Computed values

strontium copper oxide (SrCuO₂) (Cmmm) / GGA-PBEsol / volume 13.0 Å³ per atom
corundum-type Ti₂O₃, +3% [1-100] uniaxial strain / SOGGA11 / calculated band gap 0.00 eV; vs measured: unstrained Ti2O3 (R-3c): band gap = 0.1 eV
calcium lanthanum selenide (CaLaSe₂) (P4/mmm), +0.75% equibiaxial strain in (001) / DFT-LDA / density of states within about 0.2 eV of the Fermi level 0.298 states/eV per atom / mean Fermi velocity 8.191 10⁵ m/s / energy relative to the unstrained cell 1.699 meV/atom / mean in-plane stress, positive in tension 1.362 GPa
In₅SnSb₂AsTe (P1), +3% equibiaxial strain in (001) / GGA-PBEsol / energy relative to the unstrained cell 11.65 meV/atom / mean in-plane stress, positive in tension 1.833 GPa
Y-Nb-Zn compound Y₅NbZn₆ (Immm) / PET-MAD-S 1.6 (machine-learned potential) / shear modulus (Hill average) 25.12 GPa / Young's modulus (Hill average) 67.27 GPa / Poisson's ratio (Hill average) 0.339 / longitudinal speed of sound in a polycrystal 4.127 km/s / transverse speed of sound in a polycrystal 2.037 km/s / elastic Debye temperature 245.8 K
Cu-Al compound Cu₅Al₇ (Amm2) / MACE-MPA-0 (machine-learned potential) / volume 14.1 Å³ per atom
FePt6Ni (P4/mmm), -1% biaxial strain in the (001) plane / PBEsol+SOC / density of states within about 0.2 eV of the Fermi level 1.165 states/eV per atom / largest spin moment on one atom 3.081 μB / largest orbital moment on one atom, in size 0.089 μB
Pt5Ag (P4/mmm) / vdW-DF-C09 / formation energy 0.01 eV per atom
stannite-type Ag₂ZnSnS₄, at 1.5 GPa / PET-OMAD-S (machine-learned potential) / volume 21.8 Å³ per atom
V-Cr compound V₅Cr₃ (P4/mmm), +1% [110] uniaxial strain / GGA-PBEsol / reflectance at 589 nm 60.79 % / refractive index at 589 nm 4.069 / extinction coefficient at 589 nm 3.977 / refractive index at 193 nm 0.673 / extinction coefficient at 193 nm 2.299
barium nickel palladium phosphide (BaNiPdP₄) (I-4m2), -1% [100] uniaxial strain / HSEsol / calculated band gap 0.00 eV
scandium iridium cobalt germanide (ScIrCoGe) (F-43m), cell parameters taken from ScIrCoSn / PBEsol+SOC / density of states within about 0.2 eV of the Fermi level 0.382 states/eV per atom / largest spin moment on one atom 1.073 μB / largest orbital moment on one atom, in size 0.017 μB